reaction Cu(acac)2* → Cu(acac)* + acac* on Al-terminated θ-CuAl2(001) precovered with 15.9 Al per nm², 1.83 nm² cell, acac: acetylacetonate; harmonic transition-state theory on RPBE//rev-vdW-DF2 (remark: a bond is so stretched that an adsorbate may be little more than its pieces; an adsorbed state may be short-lived; it may split as it lands; the saddle is mainly another motion than the bond's breaking; may be too fast, as any rise to the separated fragments isn't counted); base-10 logarithm of the forward reaction rate constant in s⁻¹ at 200 °C: 12.1; base-10 logarithm of the forward reaction rate constant in s⁻¹ at 300 °C: 12.2; base-10 logarithm of the forward reaction rate constant in s⁻¹ at 400 °C: 12.2
AlCl3 + ScI3 → AlCl3I + ScI2 reaction with all species adsorbed on Al/Sc-terminated Al3Sc(111); harmonic transition-state theory on r2SCAN+rVV10//rev-vdW-DF2 (remark: the same calculation in rev-vdW-DF2 missed its lab check on barriers; only an estimate, as no saddle converged; further bonds break past the saddle); log10 of the forward rate constant in site⁻¹ s⁻¹ at 200 °C and unit coverages: -1.6; log10 of the forward rate constant in site⁻¹ s⁻¹ at 300 °C and unit coverages: 1.0; log10 of the forward rate constant in site⁻¹ s⁻¹ at 400 °C and unit coverages: 2.8; log10 of the reverse rate coefficient in s⁻¹ per surface site at 300 °C, for unit coverages of the reacting species: 13.1
CH2NH2* dissociation to CH2NH* and H* on Mo/Si-terminated t-MoSi2(110); harmonic transition-state theory on optB88-vdW//rev-vdW-DF2 (remark: the same calculation in rev-vdW-DF2 missed its lab check on barriers); base-10 logarithm of the forward reaction rate constant in s⁻¹ at 200 °C: 1.6; base-10 logarithm of the forward reaction rate constant in s⁻¹ at 300 °C: 3.5; base-10 logarithm of the forward reaction rate constant in s⁻¹ at 400 °C: 4.8; log10 of the reverse rate coefficient in s⁻¹ per surface site at 300 °C, for unit coverages of the reacting species: -0.8
reaction Ta(N(CH3)2)2(NH)* → Ta(N(CH3)2)(NH)* + N(CH3)2* on N-terminated ε-TaN(10-11); harmonic transition-state theory on RPBE//rev-vdW-DF2; base-10 logarithm of the forward reaction rate constant in s⁻¹ at 200 °C: 1.7; base-10 logarithm of the forward reaction rate constant in s⁻¹ at 300 °C: 3.7; base-10 logarithm of the forward reaction rate constant in s⁻¹ at 400 °C: 5.1; log10 of the reverse rate coefficient in s⁻¹ per surface site at 300 °C, for unit coverages of the reacting species: 7.6
reaction AlH3(N(CH3)3)* → AlH3* + N(CH3)3* on Mo(110) precovered with 10.7 F per nm², 1.12 nm² cell; harmonic transition-state theory on rev-vdW-DF2 (remark: this method missed its lab check on clean surfaces' barriers; the layer rearranges into a higher form than its reference, and a lower one may exist; an adsorbed state may be short-lived; it may split as it lands; the layer has a lower arrangement that the search missed; the barrier may be too high, as the path starts above the reactants' lowest state; only an estimate, as no saddle converged; may be too fast, as any rise to the separated fragments isn't counted); base-10 logarithm of the forward reaction rate constant in s⁻¹ at 200 °C: -5.4; base-10 logarithm of the forward reaction rate constant in s⁻¹ at 300 °C: -2.1; base-10 logarithm of the forward reaction rate constant in s⁻¹ at 400 °C: 0.2
reaction acac* + HI* → Hacac* + I* on Ir(111), Hacac: acetylacetone (enol), acac: acetylacetonate; harmonic transition-state theory on optB88-vdW//rev-vdW-DF2 (remark: the same calculation in rev-vdW-DF2 missed its lab check on barriers; the path may rise further; only an estimate, as no saddle converged); log10 of the forward rate constant in site⁻¹ s⁻¹ at 200 °C and unit coverages: 6.3; log10 of the forward rate constant in site⁻¹ s⁻¹ at 300 °C and unit coverages: 7.5; log10 of the forward rate constant in site⁻¹ s⁻¹ at 400 °C and unit coverages: 8.2; log10 of the reverse rate coefficient in s⁻¹ per surface site at 300 °C, for unit coverages of the reacting species: -4.3
the reaction CH2C(O)CHC(CH)O* + O* → CH2C(O)CHC(C)O* + OH* on Ru(10-11); harmonic transition-state theory on r2SCAN+rVV10//rev-vdW-DF2 (remark: the same calculation in rev-vdW-DF2 missed its lab check on barriers); log10 of the forward rate constant in site⁻¹ s⁻¹ at 200 °C and unit coverages: -3.5; log10 of the forward rate constant in site⁻¹ s⁻¹ at 300 °C and unit coverages: -0.6; log10 of the forward rate constant in site⁻¹ s⁻¹ at 400 °C and unit coverages: 1.4; log10 of the reverse rate coefficient in s⁻¹ per surface site at 300 °C, for unit coverages of the reacting species: -0.3
dissociation of adsorbed SiCl2 into adsorbed SiCl and Cl on Cu(111); harmonic transition-state theory on r2SCAN+rVV10//rev-vdW-DF2 (remark: the same calculation in rev-vdW-DF2 missed its lab check on barriers); base-10 logarithm of the forward reaction rate constant in s⁻¹ at 200 °C: 9.9; base-10 logarithm of the forward reaction rate constant in s⁻¹ at 300 °C: 10.4; base-10 logarithm of the forward reaction rate constant in s⁻¹ at 400 °C: 10.7; log10 of the reverse rate coefficient in s⁻¹ per surface site at 300 °C, for unit coverages of the reacting species: 8.2; log10 of the reactive uptake coefficient per gas-surface collision at T = 300 °C: 0.0